aqueous-phase oxidation of SiF3-SiH(SiH3)2 (a model cluster for silicon) by HO2⁻ at the Si-Si bond, 3 further explicit waters, etchant at 1 mol/L, multistep oxidation
functional: ωB97M-V/SMD//B3LYP-D4
remark: this method missed its lab check; no saddle was found, so a constrained structure stands in for it
electronic energy of the first transition state (Si-O bond formation) relative to the separated reactants: -42.5 kJ/mol

aqueous Sn(OH)3-OSn(OH)3 + H3PO4 reaction (Sn–O cleavage, SnO2 cluster model), 3 further explicit waters, etchant at 1 mol/L, a path on which the metal first binds the new group
functional: ωB97M-V/SMD//B3LYP-D4
remark: this method missed its lab check; the vibrations don't confirm a saddle; includes the metal's uptake of water; the metal may hold too few waters; forms with a further bridge, which can be much lower, were left out
electronic energy of TS1 (Sn–O bond formation and H transfer) relative to the separated reactants: -151.6 kJ/mol

aqueous Ti–N bond cleavage by H2O2 (O–O bond intact) in the Ti(OH)3-NH2 cluster model of an oxidized titanium nitride surface, 3 further explicit waters, etchant at 1 mol/L, a path on which the metal first binds the new group
functional: ωB97M-V/SMD//B3LYP-D4
remark: this method missed its lab check; no saddle was found, so a constrained structure stands in for it; includes the metal's uptake of water; the metal may hold too few waters
electronic energy of the first transition state (Ti-O bond formation) relative to the separated reactants: -59.5 kJ/mol

HF2⁻-induced splitting of the Ge–O bond in a water-solvated germanium silicate cluster (GeF3-OSi(OH)3), 3 further explicit waters, etchant at 1 mol/L, associative path
functional: ωB97M-V/SMD//B3LYP-D4
remark: this method missed its lab check; no saddle was found, so a constrained structure stands in for it
electronic energy of TS1 (Ge–F bond formation and H transfer) relative to the separated reactants: -62.1 kJ/mol

the aqueous cleavage of the Si-H bond of SiH(SiH3)(OH)-H (a cluster model of silicon) by F⁻, 3 further explicit waters, etchant at 1 mol/L, associative path
functional: ωB97M-V/SMD//B3LYP-D4
remark: this method missed its lab check; no saddle was found, so a constrained structure stands in for it
electronic energy of the first transition state (Si-F bond formation) relative to the separated reactants: -16.4 kJ/mol

the aqueous cleavage of the Si-O bond of SiH(OSiH3)2-OSiH3 (a cluster model of hydrogen silsesquioxane) by HF2⁻, 3 further explicit waters, etchant at 1 mol/L, associative path
functional: ωB97M-V/SMD//B3LYP-D4
remark: this method missed its lab check; no saddle was found, so a constrained structure stands in for it
electronic energy of the first transition state (Si-F bond formation) relative to the separated reactants: -30.8 kJ/mol

Ge–O cleavage reaction GeF3–OSi(OH)3 + H2O2 in water (germanium silicate cluster model, O–O bond unbroken), 3 further explicit waters, etchant at 1 mol/L, associative path
functional: ωB97M-V/SMD//B3LYP-D4
remark: this method missed its lab check; no saddle was found, so a constrained structure stands in for it
electronic energy of the first transition state (Ge-O bond formation) relative to the separated reactants: -45.8 kJ/mol

aqueous Cd–Te oxidation reaction between Br2 and the Cd(OH)(H2O)2–TeH molecular cluster model of CdTe, 3 further explicit waters, etchant at 1 mol/L, multistep oxidation
functional: ωB97M-V/SMD//B3LYP-D4
remark: this method missed its lab check; no saddle was found, so a constrained structure stands in for it; a structure keeps a stray imaginary mode; includes the metal's uptake of water; the metal may hold too few waters
electronic energy of the first transition state (Te-Br bond formation) relative to the separated reactants: -64.8 kJ/mol
electronic energy change from the separated reactants to the second transition state, in which the Br–Br bond is cleaved: -174.9 kJ/mol
electronic energy change from the separated reactants to the third transition state, in which a new Te–Br bond is formed: -199.7 kJ/mol